Computed values

Q: What does r2SCAN+rVV10 give for Si2Cl6 on amorphous Al2O3 (7.2 F per nm²) (coverage 0.90 per nm², intact) (remark: not checked against measurements; one small patch, and a learned potential made the glass; the surface is metastable, as it has a lower form)?
A: The adsorption energy (negative if bound) is -0.78 eV.

Q: What does HSE06-D3//r2SCAN+rVV10 give for Si2Cl6 on am-SiO2 with a surface Si-CH3 concentration of 4.1×10¹⁴ cm⁻² (coverage 0.69 per nm², intact) (remark: not checked against measurements; one small patch, and a learned potential made the glass)?
A: The adsorption energy (negative if bound) is -0.69 eV.

Q: What does r2SCAN+rVV10 give for AlMe2Cl adsorbed on Si(111), with one CH3 on each top Si atom (coverage 0.87 per nm², intact) (remark: not checked against measurements; counts from the monomer, though the vapour can be largely dimers)?
A: The adsorption energy (negative if bound) is -0.48 eV.

Task: estimate the HSE06-D3//r2SCAN+rVV10 result for TiCl4 adsorbed at the bare (001) face of monoclinic HfO2 (coverage 0.95 per nm², intact) (remark: not checked against measurements; the surface is metastable, as it has a lower form; at best metastable, as a reacted form is lower in r2SCAN+rVV10).
Answer: adsorption energy (negative if bound) -3.27 eV